DFT (r2SCAN) run on ZnPdTi4 [P4/mmm, no. 123] finished: formation energy = -0.32 eV per atom
DFT (r2SCAN) run on PdLaCaSi2 [C2/m, no. 12] finished: electrons per atom (filled shells, Si 3p) = 3.3, band centre from the Fermi level (filled shells, Si 3p) = -2.24 eV
DFT (r2SCAN) run on ScZrV2Sb2 [I4mm] (remark: With all its spins parallel, the crystal lies 164 meV per spin above this order in r2SCAN, which is far less than in the model. So its spins don't follow the model, and none of these values can be relied on) finished: Neel temperature = 944 K, mean field temperature = 1580 K, Curie Weiss temperature = -1890 K, magnon bandwidth = 518 meV, fastest magnon speed = 160 km/s, slowest magnon speed = 100 km/s
r2SCAN+rVV10 run on La4SrSe5 [C2/m, no. 12] finished: mean Bader charge (Sr) = 1.43 e, mean Bader charge (La) = 1.55 e, mean Bader charge (Se) = -1.53 e